First-principles data

Task: estimate the r²SCAN result for an O atom (bonded to 1 In and 2 Ga; 2.78 Å from the defect) at an O vacancy holding two H (charge 0; as two H on metals; the missing O was bonded to 1 In, 1 Ga and 2 Zn; nearest metals In at 1.9 Å, Ga at 2.0 Å, Zn at 2.1 Å, Zn at 2.2 Å and Zn at 3.6 Å) in In-Ga-Zn oxide (amorphous, 2:1:1 metal atomic ratio) (remark: such values missed their lab check; a learned potential made the glass).
Answer: quadrupole coupling C_Q of ¹⁷O 4.86 MHz and field-gradient asymmetry η 0.73

Task: estimate the LAK on r²SCAN geometries result for a Zn atom (bonded to 4 O; 3.88 Å from the defect) at an O vacancy holding one H (charge -1; as H on metal; the missing O was bonded to 1 Ga and 3 Zn; nearest metals Zn at 2.0 Å, Ga at 2.0 Å, In at 2.1 Å, Zn at 2.8 Å and Ga at 2.9 Å) in InGaZnO4 (amorphous, quench rate = 3 K/ps) (remark: such values missed their lab check; a learned potential made the glass; metals trap two of the electrons, and in HSE06 such forms are almost never as stable as charge +1).
Answer: quadrupole coupling C_Q of ⁶⁷Zn -18.2 MHz

Task: estimate the r²SCAN result for NiAl in Pm-3m (under a constant hydrostatic pressure of 8 GPa, in shear on (110) along [001], other stresses relaxed, stress and strain counted from the hydrostatic state) (remark: past the first instability in r2SCAN).
Answer: distance between the Ni-Al neighbours that the load stretches most (at 21% shear strain) 2.764 Å, distance between the Ni-Al neighbours that the load stretches most (at 24.5% shear strain) 2.826 Å, distance between the Ni-Al neighbours that the load stretches most (at 28% shear strain) 2.888 Å and distance between the Ni-Al neighbours that the load stretches most (at 31.5% shear strain) 2.950 Å

Task: estimate the ωB97M(2) with measured sublimation enthalpies and rev-vdW-DF2's formation energy of the solid result for TiBr4(g) + 4 SiH3N(CH3)2(g) → TiSi2(s) + 4 CH3NCH2(g) + 2 SiBr2(g) + 8 H2(g) (remark: the same calculation in ωB97M-V missed its lab check).
Answer: reaction enthalpy at 298 K 7.90 eV

Task: estimate the r²SCAN+rVV10 result for a free-standing (010) film of 12 cation layers cut from polar orthorhombic (Pca21) ZrO2 (polar axis c, bare) (remark: not checked against measurements).
Answer: mean cation Bader charge in cation layer 1 (counted from the surface, mean of both faces) 2.58 e, mean cation Bader charge in cation layer 2 (counted from the surface, mean of both faces) 2.67 e, mean cation Bader charge in cation layer 3 (counted from the surface, mean of both faces) 2.68 e, mean cation Bader charge in cation layer 4 (counted from the surface, mean of both faces) 2.68 e, mean cation Bader charge in cation layer 5 (counted from the surface, mean of both faces) 2.68 e and mean cation Bader charge in cation layer 6 (counted from the surface, mean of both faces) 2.68 e

Q: What does optB88-vdW//r²SCAN+rVV10 give for the reaction O-[C3H9Si]* + MoCl5 → O-MoCl4* + [C3H9Si]Cl at a full inhibitor layer of (dimethylamino)trimethylsilane (bound by SiMe3(NMe2) + H* → SiC3H9* + C2H7N; 2.0 per nm²), less one molecule per cell, on β-Si3N4(0001) surface terminated with 6.0 OH nm⁻² and 6.0 NH nm⁻² (A = 1.50 nm² per cell) (remark: not checked against measurements; the slab has a lower form)?
A: The reaction energy (from the separated reactants to the adsorbed products) is -0.50 eV and the reaction energy (from the separated reactants to the separated products) is 0.12 eV.

Q: What does r²SCAN+rVV10 give for an O atom (in HO2; bonded to H and O, and to Ti of the surface) of reacted O2 (turned into HO2 (with H from the slab, on Ti)) on TiN(111) with a mixed O/OH termination (O:OH = 2:1) filling all sites of the next N layer (θ = 1.08 nm⁻²) (remark: an idealized termination; other products may be lower)?
A: The bond length O-H is 0.97 Å, the bond length O-O is 1.47 Å, the bond length O-Ti (to the surface) is 2.17 Å and the height above the adsorbate-free surface's top heavy atom is 2.4 Å.

Task: estimate the r²SCAN molecular dynamics result for a primary knock-on aluminum atom in Al2O3 (corundum lattice, 190-atom box at 0 K, 88.7 eV transferred to an atom with 6 bonds to O, knock-on direction roughly 3° from [10-10], 37° from heading straight at a bonded atom, Al atom 2.7 Å ahead lying 0.6 Å off the initial line of flight, single simulation).
Answer: kinetic energy of the struck atom (at 3.13 fs) 79.11 eV, kinetic energy of the struck atom (at 4.98 fs) 64.99 eV, kinetic energy of the struck atom (at 7.53 fs) 45.23 eV, kinetic energy of the struck atom (at 10.54 fs) 22.84 eV, kinetic energy of the struck atom (at 16.41 fs) 1.78 eV and kinetic energy of the struck atom (at 24.19 fs) 0.14 eV